1. Pd6In3Hf2Ga (Cmmm): DFT-HSE06 N(E) within ~0.4 eV of EF 0.275 states/eV per atom, highest phonon frequency at q = 0 for the cell used in the calculation 173.5 cm^-1, enthalpy of mixing ΔH_mix from the P4/mmm end members Pd2InHf and Pd2InGa -16.68 meV atom⁻¹
2. CrSe2 (Pa-3): LDA+SOC N(E) within ~0.4 eV of EF 0.564 states/eV per atom, largest atomic spin magnetic moment 2.466 μ_B, max. abs. orbital moment on a single atom 0.005 μ_B